Computed values

Within LAK on r²SCAN geometries, an O atom (bonded to 4 In; 3.10 Å from the defect) at an O vacancy (charge 0; the missing O was bonded to 3 In; nearest metals In at 1.6 Å, In at 1.9 Å, In at 2.1 Å, In at 3.6 Å and In at 3.6 Å) in a-InZnO (In:Zn = 5:1) (remark: such values missed their lab check; a learned potential made the glass) is found to have a quadrupole coupling C_Q of ¹⁷O of 1.27 MHz.
Within CCSD(T)//ωB97X-D3(BJ), the gas-phase ion-pair formation e⁻ + La(SMe)3 → La(SMe)2⁺ + SMe⁻ + e⁻ (remark: not checked against measurements) is found to have a thermochemical threshold energy at 0 K of 7.30 eV.
Within HSE06, an O vacancy with 2 N in place of 2 O beside it near the interface of amorphous HfO2 on amorphous InGaZn4O7 (0.6 Å into the amorphous InGaZn4O7 from interface 1) (remark: one site in one model; a nearby site is lower; a lower state of another sort isn't counted; includes a wider rearrangement of the stack; a lower structure may be missing; the defect moves or rebonds away from this site; an unsure charge correction; not checked against measurements) is found to have a passivation reaction energy (negative if exothermic) exchanging atoms with N2 molecules and O2 molecules (Fermi level at mid-gap of amorphous InGaZn4O7) of 4.71 eV.
The band of the O-H stretch of OH bonded to Hf and Zn (one mode per cell) at the reacting site after the step Hf-O-H* + ZnEt2 → Hf-O-ZnEt* + C2H6 (earlier: HfCl4 binds at O-H and loses Cl as HCl, then H2O replaces the grafted group's Cl with OH, releasing HCl (three times)) on alpha-cristobalite SiO₂ (101) surface carrying 4.9 × 10¹⁴ single silanols/cm² (lateral cell size 1.6 nm²) was studied in r²SCAN+rVV10 (remark: not checked against measurements; the product may have lower forms), where its infrared intensity (per cell, field normal to the surface) equals 18 km/mol.
the reaction SiH3CH3* → CH3* + SiH3* on Si-terminated PtSi(011) (axes b < a < c) precovered with 3.8 CH3 per nm² (simulation cell of 1.58 nm² in the surface plane) was studied in optB88-vdW//rev-vdW-DF2 (remark: the same calculation in rev-vdW-DF2 missed its lab check on clean surfaces' barriers), where its activation barrier from the adsorbed reactant equals 1.40 eV, its reverse activation barrier from the separately adsorbed products equals 2.58 eV and its energy of the transition state relative to the gas-phase reactant equals 0.97 eV.
Pca2₁ Hf₀.₅Zr₀.₅O₂ with 12.5% Ti on the cation sites (epitaxially strained to the (001) plane of the polar phase at +2% biaxial strain, in its own lowest-energy orientation, single Hf₁₄Zr₁₄Ti₄O₆₄ SQS) was studied in r²SCAN+rVV10 (remark: not checked against measurements), where its energy relative to the polar Pca21 film equals -13.3 meV per formula unit.
Within rev-vdW-DF2, the band of the bend of OH bonded to two Al and Zn (mixed with the bend of OH bonded to two Al; the highest in wavenumber of 3 such; one mode per cell) at the reacting site after the step O-SiMe3* + ZnEt2 → O-ZnEt* + SiMe3Et (earlier: SiMe3(NMe2) binds at O-H and loses NMe2 as HNMe2) on hydroxylated α-Al₂O₃(0001) surface with 15.3 bridging OH groups per nm² (lateral cell size 1.4 nm²) (remark: not checked against measurements; the product may have lower forms) is found to have an infrared intensity (per cell, field normal to the surface) of 0.4 km/mol.
the product complex of the gas-phase ligand exchange Al(CH3)2Cl + Al(N(CH3)2)3 → Al(N(CH3)2)(CH3)2 + Al(N(CH3)2)2Cl (in the singlet electronic state) was studied in ωB97X-D3(BJ), where its Al-Cl distance (bond that the reaction breaks) equals 4.38 Å, its Al-Cl Mayer bond order (bond that the reaction breaks) equals 0.00, its Al-N distance (bond that the reaction breaks) equals 1.94 Å, its Al-N Mayer bond order (bond that the reaction breaks) equals 0.70, its Al-N distance (bond that the reaction forms) equals 1.97 Å and its Al-N Mayer bond order (bond that the reaction forms) equals 0.60.
Within LAK on r²SCAN geometries, an O atom (bonded to 1 Ga and 3 Zn; 3.35 Å from the defect) at an O vacancy (charge +2; the missing O was bonded to 1 In and 3 Zn; nearest metals Zn at 2.0 Å, Zn at 2.0 Å, In at 2.4 Å, Zn at 2.5 Å and Zn at 2.9 Å) in amorphous indium gallium zinc oxide with an atomic ratio of In:Ga:Zn = 1:3:6 (remark: such values missed their lab check; a learned potential made the glass) is found to have a quadrupole coupling C_Q of ¹⁷O of 1.06 MHz.
Within HSE06, tungsten substituting for gallium (W(Ga)) in gallium phosphide (GaP) (charge +1, spin 1, about Td symmetry, nucleus: W with 4 P at 2.36 Å, part of the defect and with the most spin) (remark: transition-metal guests' couplings missed their lab check; much of the isotropic part may be the PAW potential's error; the PAW potential made test molecules' isotropic parts too large; the orbital term is left out, and may be large; the isotropic part lacks core polarization; in a test radical the isotropic part was over 25% off the all-electron value) is found to have an isotropic ¹⁸³W hyperfine coupling a of -55.5 MHz.
One impact of a neutral 35 eV Ar atom on uncovered W(110) substrate (impact along the surface normal, aimed at 0.1 Å from the centre of the broadest gap between the top-lying atoms, b = 1.57 Å and b = 1.73 Å relative to two top W atoms, slab at 0 K, at the peak of the force on the projectile) was studied in r2SCAN (remark: not checked against measurements; one trajectory, not a mean), where its potential energy (relative to the slab at rest and the projectile far away) equals 16.16 eV.
Within HSE06 (relaxed in HSE06), substitutional F on the O site in amorphous Ga-Zn-O (Ga:Zn = 1:1) (remark: a learned potential made the glass; not checked against measurements) is found to have a standard deviation over sites of the reaction energy of filling the O vacancy (from ½F2, charge 0 when empty and +1 when filled, Fermi level at the conduction band minimum) of 0.37 eV and a standard deviation over sites of the reaction energy of filling the O vacancy (from ½F2, charge +2 when empty and +1 when filled, Fermi level at the conduction band minimum) of 0.52 eV.
The complex formed by sulfur substituting for carbon and oxygen substituting for carbon (S(C)–O(C)) in 4H-SiC (4H polytype, charge 0, on the C site with 4 Si at 1.89 Å and the C site with 4 Si at 1.88 to 1.90 Å, atom: Si with 1 O at 1.67 Å, 2 C at 1.88 to 1.91 Å, 2 Si at 2.32 to 2.62 Å and 1 S at 2.58 Å, 1.7 Å from the defect) was studied in HSE06 ΔSCF on r²SCAN geometries (remark: such values missed their lab check; the frozen core may make Si's shifts 10 to 20% too large), where its core-level Si 2p binding-energy shift (relative to the same site in the perfect crystal) equals -0.34 eV and its core-level Si 2p binding-energy shift (relative to the mean over Si's sites in the perfect crystal) equals -0.36 eV.
A free-standing 2.32 nm thick (0001) film of VSi2 (space group P6222) (11 atomic layers, 300 K, current along [11-20]) was studied in r2SCAN (remark: not checked against measurements; magnetic here, unlike the bulk, perhaps spuriously), where its ballistic conductance per width equals 7.48 G₀/nm, its ballistic conductance per cross-sectional area equals 0.250 ×10¹⁵ S/m², its ratio to the bulk's ballistic conductance per area equals 0.612, its ratio to the bulk's conductivity (at the same constant relaxation time) equals 0.671 and its share of the ballistic conductance in the majority spin channel equals 45 %.
Within HSE06, Al on Zn's site next to Na on Zn's site in wurtzite ZnO (space group P63mc) (in its lowest form at each charge) (remark: not checked against measurements) is found to have a lowest principal value of the elastic dipole (positive if it expands the crystal) (charge 0) of 0.0 eV, a middle principal value of the elastic dipole (positive if it expands the crystal) (charge 0) of 0.9 eV and a highest principal value of the elastic dipole (positive if it expands the crystal) (charge 0) of 2.3 eV.
Within PBEsol on r²SCAN geometries, vacancy-assisted ruthenium migration in Os-Al compound OsAl (space group Pm3̄m) (replacing aluminum, with an aluminum-site vacancy as its partner) (remark: the same calculation in r2SCAN missed its lab check; an upper bound) is found to have an activation energy of diffusion at a fixed vacancy concentration of 3.68 eV.
Within r²SCAN ΔSCF on r²SCAN+rVV10 geometries, a C atom (in C5H3F6O2; bonded to 3 F and C; one of 2 alike) of reacted hexafluoroacetylacetone (enol) (turned into C5H3F6O2 (with H from the slab, on Si)) on silicon (100) surface in the 2×1 reconstruction with one hydrogen atom bonded to each dimer atom (surface coverage 0.85 nm⁻²) (remark: not checked against measurements; other products may be lower) is found to have a core-level C 1s binding-energy shift (relative to C bonded to 3 F and C in gaseous Hhfac, a mean over 2 such atoms) of -1.92 eV, an initial-state part of the C 1s shift (relative to C bonded to 3 F and C in gaseous Hhfac, a mean over 2 such atoms) of -0.93 eV and a final-state (screening) part of the C 1s shift (relative to C bonded to 3 F and C in gaseous Hhfac, a mean over 2 such atoms) of -0.99 eV.
Within DD-RSH-CAM, nickel substituting for aluminum (Ni(Al)) in MgAl₂O₄ spinel (space group Fd3̄m) (remark: this method missed its lab check on levels) is found to have an emission width at 300 K (electron capture at charge 0) of 0.79 eV.
Within r2SCAN, Cr at the Σ13 (31-40)[0001] symmetric tilt grain boundary in hcp Ru (substituting on the most open Ru site, one solute atom per 0.83 nm²) (remark: this method missed its lab check) is found to have a segregation energy from a substitutional site in bulk Ru (negative if bound) of -0.31 eV.
an additional indium atom in the amorphous Ru₈₀P₂₀ matrix (atom relaxed after insertion at the largest voids, unweighted mean over sites) was studied in r2SCAN (remark: not checked against measurements; a learned potential made the glass), where its solution energy (against bulk In) equals 1.31 eV.
Within HSE06 ΔSCF on r²SCAN+rVV10 geometries, a surface Ge atom (bonded to Si and 2 Ge, and to Mo of the adsorbate; 0.5 Å below the adsorbate-free surface's top heavy atom) beside intact adsorbed MoO2Cl2 on p(2×2) asymmetric-dimer phase of clean Si₀.₅Ge₀.₅(100) (surface coverage 0.82 nm⁻²) (remark: its lab check passed, but had no case like this; one random arrangement of the alloy; a 3p hole stands in for the 3d one; at best metastable, as a reacted form is lower) is found to have a core-level Ge 3d5/2 binding energy (from the vacuum level of the adsorbate-free surface, calibrated to one measured line) of 34.01 eV and a core-level Ge 3d5/2 binding-energy shift (relative to the substrate's own line) of 0.07 eV.
A Ga atom (bonded to 5 O; 3.90 Å from the defect) at interstitial H (charge -1; as H on metal; nearest metals In at 1.8 Å, Ga at 1.9 Å, Ga at 2.6 Å, In at 2.7 Å and Ga at 3.2 Å) in amorphous In-Ga oxide (In:Ga = 1:2) was studied in LAK on r²SCAN geometries (remark: such values missed their lab check; a learned potential made the glass; usually not the lowest form at this charge), where its quadrupole coupling C_Q of ⁷¹Ga equals -24.0 MHz.
Within rev-vdW-DF2//r²SCAN+rVV10, pyridine adsorbed on amorphous Si3N4 with 4.3 F and 4.3 NH per nm² (coverage 0.86 per nm², intact) (remark: not checked against measurements; one small patch, and a learned potential made the glass; the surface is metastable, as it has a lower form) is found to have an adsorption energy (negative if bound) of -0.93 eV.
Within ωB97M-V/SMD//B3LYP-D4, the first transition state for hydrolysis of the Si-N bond of the SiCN cluster model Si(OH)₃-N(CH₃)SiH₃ in aqueous solution (3 further explicit waters, in pure water, associative path; at this point: Si-O forms) is found to have a Si-N Wiberg bond order (bond to the leaving group) of 0.44, an intrinsic atomic orbital charge on the central Si of 1.82 e, an intrinsic atomic orbital charge on the leaving N of -0.79 e and a Si-O Wiberg bond order (forming bond) of 0.24.
Within r2SCAN, an O atom (bonded to 1 Ga and 3 Zn; 3.74 Å from the defect) at interstitial H (charge -1; as H on metal; nearest metals Zn at 1.6 Å, Zn at 1.8 Å, Ga at 3.2 Å, Ga at 3.4 Å and Zn at 3.5 Å) in a-GaZnO (Ga:Zn = 1:2) (remark: such values missed their lab check; a learned potential made the glass; usually not the lowest form at this charge; includes a lasting rearrangement of the glass) is found to have a quadrupole coupling C_Q of ¹⁷O of -1.91 MHz and a field-gradient asymmetry η of 0.25.
Within r2SCAN, a freestanding 0.82-nm-diameter nanowire oriented along the [101̄0] direction of tantalum nitride (Ta₂N) (space group P3̄m1) (wire stoichiometry Ta₁₄N₇, 21 atoms in the 1D unit cell, temperature 300 K, axial current flow) (remark: not checked against measurements; magnetic here, unlike the bulk, perhaps spuriously; another spin state competes) is found to have a ballistic conductance of 1.24 G₀, a ballistic conductance per cross-sectional area of 0.183 ×10¹⁵ S/m², a ratio to the bulk's ballistic conductance per area of 0.259, a ratio to the bulk's conductivity (at the same constant relaxation time) of 0.0781 and a share of the ballistic conductance in the majority spin channel of 99 %.
An In atom (bonded to 5 O; 2.85 Å from the defect) at an O vacancy holding two H (charge +2; as one H on metal and a hydroxyl; the missing O was bonded to 2 In and 2 Zn; nearest metals Zn at 1.9 Å, Zn at 1.9 Å, In at 2.6 Å, In at 2.9 Å and Zn at 3.3 Å) in amorphous In-Zn oxide (In:Zn = 1:5) was studied in r2SCAN (remark: not checked against measurements; a learned potential made the glass; without the cell's charged background, about 0.2 eV higher per unit of positive charge; with the core hole its sign may differ), where its initial-state In 1s binding-energy shift (relative to its element's mean in the defect-free film) equals 0.36 eV and its initial-state In 1s binding-energy shift (relative to the same atom without the defect) equals 0.04 eV.
The band of the bend of OH bonded to Ga and In (mixed with the C-C stretch of CH3 bonded to C; the higher in wavenumber of 2 such; 2 modes per cell) at the reacting site after the step O-H* + Si(OEt)4 → O-Si(OEt)3* + EtOH on amorphous InGaZnO₄ surface carrying 6.9 × 10¹⁴ OH/cm² (lateral cell size 1.2 nm²) was studied in rev-vdW-DF2 (remark: not checked against measurements; one small patch, and a learned potential made the glass; the product may have lower forms), where its infrared intensity (per cell, field normal to the surface) equals 4.3 km/mol.
gaseous SnF4(OH2) (name: aquatetrafluorotin) was studied in G0W0@ωB97X-D3(BJ)//ωB97X-D3(BJ) (remark: not checked against measurements), where its binding energy of occupied level 2 (counted from the highest, with levels of like energy grouped) equals 15.0 eV, its binding energy of occupied level 3 (counted from the highest, with levels of like energy grouped) equals 15.3 eV, its binding energy of occupied level 4 (counted from the highest, with levels of like energy grouped) equals 16.5 eV, its binding energy of occupied level 5 (counted from the highest, with levels of like energy grouped) equals 16.7 eV, its binding energy of occupied level 6 (counted from the highest, with levels of like energy grouped) equals 17.7 eV and its binding energy of occupied level 7 (counted from the highest, with levels of like energy grouped) equals 19.5 eV.
Within r²SCAN+rVV10//rev-vdW-DF2, the reaction CoCl2* → CoCl* + Cl* on Co/Si-terminated CoSi(100) precovered with 8.5 Cl per nm² (1.17 nm² cell) (remark: the same calculation in rev-vdW-DF2 missed its lab check on clean surfaces' barriers; the surface itself rearranges; the energy of spin polarization is rev-vdW-DF2's; the layer rearranges into a higher form than its reference, and a lower one may exist; an adsorbed state may be short-lived; the barrier may be too high, as the path starts above the reactants' lowest state; only an estimate, as no saddle converged; the slab's lower magnetic state isn't used; may be off by tenths of an eV, from the treatment of spin) is found to have an activation barrier from the adsorbed reactant of 1.04 eV.
Within ωB97X-D3(BJ), the reaction of HfCl₂F₂ with HF to form HfClF₃ and HCl in the gas phase is found to have a reaction entropy at 298 K and 1 bar of -0.4 J/(mol K) and a zero-point contribution to the reaction enthalpy of -4.5 kJ/mol.
Within RPBE//rev-vdW-DF2, the conversion of adsorbed Rh(acac)(CO)₂ into Rh(CH₃C(O)CHC(CH₂)O)(CO)₂* and H* on Rh(111) pre-covered with 15.9 Zn atoms nm⁻² (1.57 nm² cell, acac: acetylacetonate) (remark: the reactant is unbound in this method, so this means little) is found to have an activation barrier from the adsorbed reactant of 2.04 eV.